Computed values

a free-standing (-111) film of 8 cation layers cut from monoclinic (P21/c) HfO2 (bare) was studied in r2SCAN on r2SCAN+rVV10 geometries (remark: not checked against measurements), where its surface formation energy (mean of both faces) equals 1.26 J m⁻², its E_rel (reference: bulk monoclinic P21/c) equals 214.2 meV per cation and its magnitude of the vacuum-level offset between the two faces equals 0.00 eV.
an M-phase (P21/c) ZrO2 (100) film with 6 layers of metal ions and vacuum on both sides (clean film held at +3% biaxial lattice strain) was studied in one-shot HSE06 on r2SCAN+rVV10 orbitals and geometries (remark: not checked against measurements), where its surface formation energy (mean of both faces, relative to the equally strained crystal) equals 1.51 J m⁻², its energy relative to the unstrained bulk monoclinic (P21/c) phase equals 541.5 meV per cation and its excess energy of the equally strained parent bulk over the zero-strain bulk monoclinic polymorph (P21/c) equals 79.1 meV per cation.
a freestanding AlN thin film with (100) surfaces and 4 cation layers derived from the Fm-3m rocksalt structure (clean slab) was studied in r2SCAN on r2SCAN+rVV10 geometries (remark: not checked against measurements), where its surface formation energy (mean of both faces) equals 1.54 J m⁻², its energy above the bulk wurtzite phase (P63mc) equals 721.5 meV per cation, its energy of the crystal that it was cut from relative to the bulk wurtzite (P63mc) phase equals 331.0 meV per cation and its magnitude of the vacuum-level offset between the two faces equals 0.00 eV.
a free-standing (011) film of 12 cation layers cut from non-polar orthorhombic (Pbcn) Hf0.5Zr0.5O2 (indexed on a 4.9 × 5.7 × 5.2 Å cell, Hf and Zr in alternate planes, bare) was studied in r2SCAN on r2SCAN+rVV10 geometries (remark: not checked against measurements), where its surface formation energy (mean of both faces) equals 1.73 J m⁻², its E_rel (reference: bulk monoclinic P21/c) equals 450.5 meV per cation, its energy of the uncleaved crystal above the bulk monoclinic phase (space group P21/c) equals 107.4 meV per cation and its magnitude of the vacuum-level offset between the two faces equals 0.39 eV.